{"formula": "CaMg2NSb", "sg": "P4/mmm", "xc": "HSE06 hybrid DFT", "calculated band gap [eV]": 0.66}
{"formula": "LiAuF4", "sg": "I4/mcm, no. 140", "xc": "r2SCAN meta-GGA", "calculated band gap [eV]": 2.33}
{"formula": "AlN", "sg": "P42/mnm, no. 136", "xc": "HISS", "calculated band gap [eV]": 6.23, "observed": "AlN (phase not stated): band gap = 6.2 eV (298 K, second group's measurement, ±0.1 eV, optical absorption)"}
{"formula": "ScGaAl2N4", "sg": "Cmmm, no. 65", "case": "-0.75% uniaxial strain along [100]", "xc": "B1WC", "calculated band gap [eV]": 3.40}